Calculated properties

## amorphous phase of InGaZnO4 (3 K/ps quench), O atom (neighbours Ga at 1.82 Å (which has 4 O), Ga at 1.83 Å (4 O), Zn at 2.00 Å (4 O)), undefected host, quenched structure no. 7, broadening width 1 eV, energies corrected to reproduce the experimental peak in ZnO
r2SCAN with a full core hole results
remark: not checked against measurements; a learned potential made the glass
X-ray absorption cross-section σ at O K-edge peak 1 of 2: 1.05 Mb
σ_peak (O K-edge, 2nd of 2 peaks): 0.97 Mb